DFT results

[DFT (LDA)] CuAu-ordered copper indium sulfide, point defect Se_In, substituted fraction x = 1/8: cell spin magnetic moment = 0.927 μ_B, largest on-site spin moment = 0.141 μ_B
[TM] t-lanthanum vanadate, point defect K_La, substituted fraction x = 1/6 (remark: doubtful): cell spin magnetic moment = 1.999 μ_B, largest on-site spin moment = 0.149 μ_B
[MVS] orthorhombic SrH2O2 (space group Pnma, #62), point defect K_Sr, substituted fraction x = 1/8: cell spin magnetic moment = 0.997 μ_B, largest on-site spin moment = 0.183 μ_B
[DFT-PBEsol] Ga4Al3P3As4 (space group Cm), neutral H interstitial, 28-atom cell (remark: doubtful): cell spin magnetic moment = 0.106 μ_B, largest on-site spin moment = 0.006 μ_B
[DFT-HSE06] monoclinic MgCdZn2Te4 (space group Pm, #6), point defect As_Te (next to 1 Cd, 2 Mg and 1 Zn), doped with 6.25% arsenic (remark: doubtful): cell spin magnetic moment = 1 μ_B
[SCAN+rVV10] orthorhombic BeZnTe2 (space group Pmc2_1, #26), neutral point defect Zn_Te (site 1 of 2), 32-atom host supercell: cell spin magnetic moment = 2 μ_B
[DFT-PBEsol] tetragonal CsSrBi (space group P4/nmm, #129), point defect In_Sr, substituted fraction x = 1/8 (remark: doubtful: the moment doesn't fit the electron count, so bands are partly filled on this k-mesh): cell spin magnetic moment = 0.500 μ_B, largest on-site spin moment = 0.055 μ_B
[DFT-r2SCAN] cubic perovskite potassium nickel trifluoride, point defect Al_Ni, substituted fraction x = 1/6 (remark: doubtful: the moment doesn't fit the electron count, so bands are partly filled on this k-mesh): cell spin magnetic moment = 1.165 μ_B, largest on-site spin moment = 1.680 μ_B
[DFT-r2SCAN] tetragonal tungsten trioxide (space group P4/nmm, #129), point defect La_W, substituted fraction x = 1/8 (remark: doubtful): cell spin magnetic moment = 1 μ_B, largest on-site spin moment = 0.923 μ_B
[DFT-PBEsol] orthorhombic BeB2C2 (space group Pmmn, #59), point defect Hg_B (site 3 of 3), substituted fraction x = 1/16: cell spin magnetic moment = 0.957 μ_B, largest on-site spin moment = 0.118 μ_B
[PBEsol+D3(BJ)] orthorhombic Na2ZnSn2S6 (space group Fdd2, #43), point defect In_Sn, substituted fraction x = 1/8: cell spin magnetic moment = 0.993 μ_B, largest on-site spin moment = 0.562 μ_B
[rVV10] TlSnCl3 (space group P-1), In substituting for Sn, 1 in 6: cell spin magnetic moment = 1 μ_B, largest on-site spin moment = 0.282 μ_B
[DFT-r2SCAN] triclinic CaSbO4 (space group P-1, #2), point defect F_O (site 2 of 4), substituted fraction x = 1/16: cell spin magnetic moment = 1 μ_B, largest on-site spin moment = 0.187 μ_B
[BEEF-vdW] rhombohedral InGaAl5P7 (space group R3m, #160), neutral point defect Va_Al (site 4 of 5), 42-atom host supercell (remark: doubtful): cell spin magnetic moment = 0.990 μ_B
[DFT-r2SCAN] tetragonal gadolinium vanadate (space group I4_1/amd, #141), point defect Sc_Gd, substituted fraction x = 1/6: cell spin magnetic moment = 35 μ_B, largest on-site spin moment = 6.876 μ_B
[DFT-r2SCAN] CsCl-type iron monoaluminide, point defect Pt_Al, substituted fraction x = 1/16 (remark: doubtful): cell spin magnetic moment = 28.36 μ_B
[r2SCAN+D3(BJ)-ATM] triclinic V2OF4 (space group P-1, #2), point defect Ti_V, substituted fraction x = 1/8: cell spin magnetic moment = 15 μ_B, largest on-site spin moment = 2.220 μ_B
[DFT-r2SCAN] monoclinic AgZn2GaSe4 (space group Pm, #6), point defect Co_Ga, substituted fraction x = 1/4 (remark: doubtful: the moment doesn't fit the electron count, so bands are partly filled on this k-mesh): cell spin magnetic moment = 2.222 μ_B, largest on-site spin moment = 2.362 μ_B
[r2SCAN+rVV10] Cs3MnO3 (space group P1), Ba substituting for Cs (5-fold site), 1 in 12: cell spin magnetic moment = 1 μ_B, largest on-site spin moment = 3.220 μ_B
[DFT-PBEsol] trigonal RbGeVCl6 (space group P312, #149), neutral point defect Ge_i, 27-atom host supercell: cell spin magnetic moment = 8 μ_B, largest on-site spin moment = 2.252 μ_B
[PBEsol+D3(BJ)] InGa4N5 (space group Cm), neutral Ga vacancy (site 1 of 4), 30-atom cell: cell spin magnetic moment = 2.998 μ_B, largest on-site spin moment = 0.249 μ_B
[DFT (LDA)] Ga2SeS, point defect I_Se in a sheet, substituted fraction x = 1/8: cell spin magnetic moment = 0.999 μ_B, largest on-site spin moment = 0.116 μ_B
[r2SCAN+D4] orthorhombic MgInGaO4 (space group Imma, #74), neutral point defect Va_In, 28-atom host supercell: cell spin magnetic moment = 3 μ_B, largest on-site spin moment = 0.652 μ_B
[DFT-r2SCAN] monoclinic HfGe2SiO8 (space group Pm, #6), point defect Ag_Si, substituted fraction x = 1/4: cell spin magnetic moment = 1 μ_B, largest on-site spin moment = 0.290 μ_B
[r2SCAN+D4] CsRb3Cu2As2 (space group Pm), neutral Rb vacancy (next to 4 As, 2 Cs, 4 Cu and 5 Rb), 32-atom cell: cell spin magnetic moment = 1 μ_B, largest on-site spin moment = 0.052 μ_B
[DFT-r2SCAN] melilite-type Sr2MnGe2OS6, point defect Sb_Ge, substituted fraction x = 1/8 (remark: not the ground state; doubtful): cell spin magnetic moment = 21 μ_B
[DFT-r2SCAN] BaSc2HfO6 (space group Pmc21), neutral Sc vacancy, 40-atom cell: cell spin magnetic moment = 3 μ_B, largest on-site spin moment = 0.777 μ_B
[DFT-r2SCAN] orthorhombic Zn2SiO5 (space group Imm2, #44), point defect Ga_Si, substituted fraction x = 1/4: cell spin magnetic moment = 1 μ_B, largest on-site spin moment = 0.195 μ_B
[DFT (LDA)] wurtzite GaAs (space group P63mc), Sb substituting for Ga, 1 in 18 (remark: doubtful): cell spin magnetic moment = 0.003 μ_B
[r2SCAN+rVV10] scheelite calcium tungstate, point defect Mn_Ca, substituted fraction x = 1/8: cell spin magnetic moment = 5 μ_B, largest on-site spin moment = 4.534 μ_B
[DFT-PBEsol] monoclinic H6AlO4I (space group C2/c, #15), point defect Ge_Al, substituted fraction x = 1/4: cell spin magnetic moment = 1 μ_B, largest on-site spin moment = 0.252 μ_B
[DFT-HSE06] 6H-BaFeO3 (space group P63/mmc), Na substituting for Ba (site 2 of 2), 1 in 6: cell spin magnetic moment = 23 μ_B, largest on-site spin moment = 4.069 μ_B